{"formula": "amorphous ternary oxide containing indium and gallium in a mole ratio of 3 to 1", "case": "In atom (neighbours O at 2.06, 2.08, 2.10, 2.19 and 2.20 Å; nearest metal Ga at 3.24 Å; 2.18 Å from the defect) at an O vacancy (charge +2; the missing O was bonded to 4 In; nearest metals In at 2.2 Å, In at 2.4 Å, In at 2.7 Å, In at 2.7 Å and In at 3.3 Å)", "xc": "LAK on r2SCAN geometries", "remark": "such values missed their lab check, which had only other elements; a learned potential made the glass; includes a lasting rearrangement of the glass", "¹¹⁵In quadrupolar coupling constant C_Q [MHz]": 219, "EFG asymmetry parameter η": 0.86}
{"formula": "amorphous ternary oxide containing indium and zinc in a mole ratio of 5 to 1", "case": "In atom (bonded to 6 O at 2.05 to 2.34 Å), pristine, quenched model 5", "xc": "r2SCAN with semicore states", "remark": "such values missed their lab check, which had only other elements; a learned potential made the glass", "¹¹⁵In quadrupolar coupling constant C_Q [MHz]": 279}
{"formula": "a-InGaZnO (In:Ga:Zn = 5:1:6)", "case": "In atom (bonded to 6 O at 2.15 to 2.39 Å), pristine, quenched model 5", "xc": "LAK on r2SCAN geometries", "remark": "such values missed their lab check, which had only other elements; a learned potential made the glass", "¹¹⁵In quadrupolar coupling constant C_Q [MHz]": 226}
{"formula": "amorphous ternary oxide containing indium and gallium in a mole ratio of 1 to 2", "case": "In atom (bonded to 5 O at 2.09 to 2.18 Å), pristine, quenched model 5", "xc": "r2SCAN with semicore states", "remark": "such values missed their lab check, which had only other elements; a learned potential made the glass", "¹¹⁵In quadrupolar coupling constant C_Q [MHz]": 198}
{"formula": "amorphous ternary oxide containing indium and zinc in a mole ratio of 1 to 1", "case": "In atom (bonded to 6 O; 3.90 Å from the defect) at interstitial H (charge +1; as a hydroxyl; nearest metals Zn at 2.3 Å, Zn at 2.3 Å, Zn at 2.6 Å, In at 2.6 Å and In at 2.8 Å)", "xc": "LAK on r2SCAN geometries", "remark": "such values missed their lab check, which had only other elements; a learned potential made the glass", "¹¹⁵In quadrupolar coupling constant C_Q [MHz]": -115}
{"formula": "a-InGaZnO (In:Ga:Zn = 5:1:3)", "case": "In atom (bonded to 6 O at 2.18 to 2.39 Å), pristine, quenched model 5", "xc": "LAK on r2SCAN geometries", "remark": "such values missed their lab check, which had only other elements; a learned potential made the glass", "¹¹⁵In quadrupolar coupling constant C_Q [MHz]": 196}
{"formula": "amorphous ternary oxide containing indium and gallium in a mole ratio of 2 to 1", "case": "In atom (bonded to 6 O; 2.63 Å from the defect) at interstitial H (charge +1; as a hydroxyl; nearest metals Ga at 2.4 Å, In at 2.6 Å, Ga at 2.7 Å, In at 2.7 Å and Ga at 2.8 Å)", "xc": "LAK on r2SCAN geometries", "remark": "such values missed their lab check, which had only other elements; a learned potential made the glass", "¹¹⁵In quadrupolar coupling constant C_Q [MHz]": 176}
{"formula": "a-InGaZnO (In:Ga:Zn = 3:1:1)", "case": "In atom (with a share of the trapped electrons; neighbours O at 2.13, 2.13 and 2.18 Å; nearest metal Ga at 2.60 Å; 2.73 Å from the defect) at interstitial H (charge -1; as a hydroxyl; nearest metals In at 2.7 Å, In at 2.7 Å, In at 2.7 Å, In at 2.8 Å and Ga at 3.1 Å)", "xc": "HSE06 on r2SCAN geometries", "remark": "such values missed their lab check, which had only other elements; a learned potential made the glass; metals trap two of the electrons, and in HSE06 such forms are almost never as stable as charge +1; includes a lasting rearrangement of the glass", "¹¹⁵In quadrupolar coupling constant C_Q [MHz]": -440, "EFG asymmetry parameter η": 0.25}
{"formula": "amorphous ternary oxide containing indium and zinc in a mole ratio of 1 to 3", "case": "In atom (with a share of the trapped electrons; neighbours O at 2.14, 2.19 and 2.22 Å; nearest metal In at 2.86 Å; 1.79 Å from the defect) at an O vacancy (charge 0; the missing O was bonded to 3 In and 1 Zn; nearest metals In at 1.8 Å, In at 2.0 Å, Zn at 2.5 Å, In at 2.7 Å and In at 3.5 Å)", "xc": "HSE06 on r2SCAN geometries", "remark": "such values missed their lab check, which had only other elements; a learned potential made the glass; it may ionize in a larger cell", "¹¹⁵In quadrupolar coupling constant C_Q [MHz]": -309, "EFG asymmetry parameter η": 0.62}
{"formula": "amorphous ternary oxide containing indium and zinc in a mole ratio of 1 to 5", "case": "In atom (bonded to 6 O; 3.20 Å from the defect) at interstitial H (charge +1; as a hydroxyl; nearest metals Zn at 2.3 Å, Zn at 2.4 Å, Zn at 2.5 Å, Zn at 2.6 Å and Zn at 3.1 Å)", "xc": "LAK on r2SCAN geometries", "remark": "such values missed their lab check, which had only other elements; a learned potential made the glass", "¹¹⁵In quadrupolar coupling constant C_Q [MHz]": -240}
{"formula": "a-InGaZnO (In:Ga:Zn = 10:1:1)", "case": "In atom (bonded to 6 O at 2.03 to 2.27 Å), pristine, quenched model 7", "xc": "LAK on r2SCAN geometries", "remark": "such values missed their lab check, which had only other elements; a learned potential made the glass", "¹¹⁵In quadrupolar coupling constant C_Q [MHz]": -100}
{"formula": "a-InGaZnO (In:Ga:Zn = 2:1:1)", "case": "In atom (bonded to 7 O; 2.95 Å from the defect) at interstitial H (charge -1; as a hydroxyl; nearest metals Ga at 2.2 Å, Zn at 2.3 Å, In at 2.4 Å, In at 3.0 Å and In at 3.0 Å)", "xc": "LAK on r2SCAN geometries", "remark": "such values missed their lab check, which had only other elements; a learned potential made the glass; it may ionize in a larger cell; metals trap two of the electrons, and in HSE06 such forms are almost never as stable as charge +1", "¹¹⁵In quadrupolar coupling constant C_Q [MHz]": -318}
{"formula": "a-InGaZnO (In:Ga:Zn = 1:4:1)", "case": "In atom (with a share of the trapped electrons; neighbours O at 2.25, 2.30, 2.35 and 2.44 Å; nearest metal Zn at 3.21 Å; 2.29 Å from the defect) at an O vacancy (charge 0; the missing O was bonded to 1 In, 1 Ga and 1 Zn; nearest metals In at 2.3 Å, Zn at 2.3 Å, Ga at 2.6 Å, Ga at 2.6 Å and Zn at 3.2 Å)", "xc": "LAK on r2SCAN geometries", "remark": "such values missed their lab check, which had only other elements; a learned potential made the glass; it may ionize in a larger cell; includes a lasting rearrangement of the glass", "¹¹⁵In quadrupolar coupling constant C_Q [MHz]": 198, "EFG asymmetry parameter η": 0.40}
{"formula": "amorphous In-Ga-Zn oxide (In:Ga:Zn = 1:1:2)", "case": "In atom (neighbours O at 2.07, 2.11, 2.19 and 2.26 Å; H at 1.80 and 2.44 Å; nearest metal Zn at 3.07 Å; 1.8 Å from the defect) at an O vacancy holding two H (charge 0; as two H on metals; the missing O was bonded to 1 In, 1 Ga and 2 Zn; nearest metals In at 2.1 Å, Zn at 2.1 Å, Zn at 2.1 Å, Ga at 2.5 Å and Zn at 3.4 Å)", "xc": "LAK on r2SCAN geometries", "remark": "such values missed their lab check, which had only other elements; a learned potential made the glass", "¹¹⁵In quadrupolar coupling constant C_Q [MHz]": -243, "EFG asymmetry parameter η": 0.25}
{"formula": "amorphous InGaZnO4 (cooled at 3 K/ps)", "case": "In atom (bonded to 6 O; 2.61 Å from the defect) at interstitial H (charge -1; as a hydroxyl; nearest metals Zn at 2.5 Å, In at 2.6 Å, In at 2.7 Å, In at 2.7 Å and In at 2.7 Å)", "xc": "HSE06 on r2SCAN geometries", "remark": "such values missed their lab check, which had only other elements; a learned potential made the glass; metals trap two of the electrons, and in HSE06 such forms are almost never as stable as charge +1; includes a lasting rearrangement of the glass; the sign means little, as η is near 1", "¹¹⁵In quadrupolar coupling constant C_Q [MHz]": -168}
{"formula": "amorphous In-Ga-Zn oxide (In:Ga:Zn = 2:1:2)", "case": "In atom (with a share of the trapped electrons; neighbours O at 2.11, 2.13, 2.14 and 2.39 Å; nearest metal Ga at 3.00 Å; 1.9 Å from the defect) at an O vacancy (charge 0; the missing O was bonded to 2 In and 2 Ga; nearest metals In at 1.9 Å, Ga at 2.1 Å, Ga at 2.2 Å, In at 2.4 Å and Zn at 2.9 Å)", "xc": "r2SCAN", "remark": "such values missed their lab check, which had only other elements; a learned potential made the glass; it may ionize in a larger cell", "¹¹⁵In quadrupolar coupling constant C_Q [MHz]": -72, "EFG asymmetry parameter η": 0.32}